Simulation summary

Q: What does PBEsol give for Fe(i) in monoclinic gallia (charge state +1, 3 unpaired electrons) (remark: rough, as an atom is too loosely held to be harmonic)?
A: The stretching force constant between Fe and O (the nearest O) is 17.7 eV/Å², the stretching force constant between Fe and O (the 2nd nearest O) is 8.6 eV/Å², the stretching force constant between Fe and O (the 3rd nearest O) is 5.3 eV/Å² and the stretching force constant between Fe and Ga (the nearest Ga) is 6.3 eV/Å².